Co5 Ge7 [I4mm] by DFT (r2SCAN) -> lightness (L*) 74, CIE a* 0.00, CIE b* 2, CIELAB chroma C* 2
La2Zn5Al [Cmcm] by DFT (r2SCAN) -> lightness (L*) 81, CIE a* 0.00, CIE b* 0.00, CIELAB chroma C* 1